According to PET-OMAD-S (machine-learned potential), In4Ga2PSb5 (space group P3m1) has a bulk modulus K of 45 GPa.
According to PBE, RuSe2 (space group Pnnm) has a bulk modulus K of 129 GPa.
According to RPBE, hexagonal NaLiHg (space group P-6m2, hexagonal) has a bulk modulus K of 18 GPa.
According to SevenNet-l3i5+D3(BJ) (machine-learned potential), Mg2SbI (space group R3m) has a bulk modulus K of 29 GPa.
At the revPBE level, WC-type TaC (space group P-6m2, hexagonal) shows a bulk modulus K of 290 GPa. Experimentally, TaC (Fm-3m) has a bulk modulus of 330 GPa (298 K, isothermal).
According to PBEsol, monoclinic YSc2InN4 (space group P2/m, monoclinic) has a bulk modulus K of 190 GPa.
At the r²SCAN level, cubic Sc3Tl (space group Pm-3m, cubic) shows a bulk modulus K of 64 GPa.
At the MACE-MPA-0 (machine-learned potential) level, monoclinic CrFeB8 (space group P2/m, monoclinic) shows a bulk modulus K of 275 GPa.